Calculated properties

At the VASP (PBEsol with hybrid band edges) level, 10^20.7 cm⁻³ Nb-doped MoSe2 from growth at 700 °C and anion share 0.6 shows a log10 of the hole concentration in cm⁻³ of 20.70, an acceptor level measured from the valence-band edge of 0.147 eV and a dopant chemical potential relative to saturation of 0.196 eV.